Calculated properties

near-interface oxygen vacancy in a-HfO2/a-SiO2, structural model 2, 5.4 Å into the amorphous HfO2 from interface 1, total charge 0, reaction: among the atoms of the O vacancy + H2, a step that breaks Hf-H, Hf-H, Hf-H and Hf-O and forms Hf-H, Hf-H, Hf-O, Hf-H and Hf-O; HISS (remark: one path at one site in one model; a more direct path may be much lower; not checked against measurements); apparent reaction barrier measured from the isolated neutral site and gaseous H2: -0.49 eV
vacant O site near the boundary between non-crystalline Y2O3 and non-crystalline SiO2, 0.7 Å into the amorphous Y2O3 from interface 1, total charge 0, reaction: the O vacancy + H2 → 2 H on its cations; RPBE (remark: one path at one site in one model; the H2 is bound to the site; not checked against measurements); apparent reaction barrier measured from the isolated neutral site and gaseous H2: 1.18 eV; FS energy referenced to the separated reactants, neutral site and gas-phase H2: -0.04 eV
regular Al-O bond near the interface of amorphous-Al2O3-supported orthorhombic HfO2(100), 1.1 Å into the amorphous Al2O3 from interface 1, total charge 0, reaction: Al-O + H2 → Al-H + H-O; HSE (remark: one path at one site in one model; an end point may not be fully relaxed; may include a change elsewhere in the stack; r2SCAN's zero-point terms may not suit the hybrids; not checked against measurements); apparent reaction barrier measured from the isolated neutral site and gaseous H2: 2.64 eV
non-defect Si-O bond near the interface of a-SiO2 covered by a-Al2O3, 0.4 Å into the amorphous Al2O3 from interface 1, total charge 0, reaction: Si-O + H2 → Si-H + H-O; r²SCAN (remark: one path at one site in one model; more than one step, with one saddle converged; not checked against measurements); apparent reaction barrier measured from the isolated neutral site and gaseous H2: 3.08 eV